Q: What does DFT (PBEsol) give for tetragonal ordered Ba0.8Ca0.2Te (I4/mmm)?
A: The enthalpy of formation is -1.73 eV per atom.

Task: estimate the DFT (r2SCAN) result for tetragonal Si3CGe2 (I-4m2).
Answer: enthalpy of formation 0.28 eV per atom

Task: estimate the r²SCAN+SOC result for tetragonal Hg2ZnSe2Te (I-4m2).
Answer: enthalpy of formation -0.41 eV per atom

Q: What does PET-OMAD-S (machine-learned potential) give for orthorhombic scandium digermanide (Cmcm)?
A: The enthalpy of formation is -0.66 eV per atom.

Task: estimate the DFT (r2SCAN) result for tetragonal K2CdGeSe4 (I-42m).
Answer: enthalpy of formation -0.96 eV per atom

Q: What does PBEsol+D3 give for monoclinic Ba2LaSbO6 (C2/m)?
A: The enthalpy of formation is -2.86 eV per atom.

Task: estimate the hybrid DFT (HSE06) result for CaSb2S3O (Cm).
Answer: enthalpy of formation -1.00 eV per atom

Task: estimate the MACE-MPA-0 (machine-learned potential) result for tetragonal AuSbO4 (I-4) (remark: doubtful: it relaxed to a cell whose proportions differ from the given one's by over 8%).
Answer: enthalpy of formation -0.77 eV per atom

Task: estimate the GAM result for tetragonal magnesium scandium selenide (I-42m).
Answer: enthalpy of formation -0.99 eV per atom

Task: estimate the DFT (LDA) result for Ba2HgO2Br2 (C2/m) (remark: doubtful: it includes the strain energy of another functional's geometry).
Answer: enthalpy of formation -2.26 eV per atom

Q: What does DFT (r2SCAN) give for hexagonal CaZnGe (P63/mmc)?
A: The enthalpy of formation is -0.62 eV per atom.

Q: What does DFT (LDA) give for orthorhombic Zr3VCN (Imm2) (remark: doubtful: it includes the strain energy of another functional's geometry)?
A: The enthalpy of formation is -0.93 eV per atom.